cinnabar CdTe(10-10) surface, thickness t = 13.1 Å; DFT-PBEsol; electron affinity 4.00 eV [experiment: CdTe (F-43m): electron affinity = 4.4 eV (approximate value)]
ordered Mg0.5Cd0.5Se(110) surface (I-42d, #122), thickness t = 10.6 Å; RPBE; electron affinity 3.78 eV
2H-AuAlO2 (P63/mmc), (11-20) surface, 4.4 Å film; AM05; electron affinity 4.16 eV
ordered Mg0.25Cd0.25Zn0.5S(11-20) surface (P3m1, #156), thickness t = 9.8 Å; DFT-HSE06; electron affinity 3.28 eV
MnZnOTe(11-20) surface (P3m1, #156), thickness t = 3.9 Å; DFT-PBE; electron affinity 3.42 eV
LiAlO2 (P41212), (001) surface, 4.7 Å film; DFT-PBEsol; electron affinity 2.59 eV
anatase TiO2 (I41/amd), (100) surface, 7.6 Å film; DFT-HSE06; electron affinity 4.34 eV [experiment: TiO2 (anatase, I41/amd): electron affinity = 4.1 eV (conduction band minimum relative to vacuum)]
CsRb3IrCuC4(11-20) surface (P3m1, #156), thickness t = 10.9 Å; DFT-HSE06; electron affinity 1.17 eV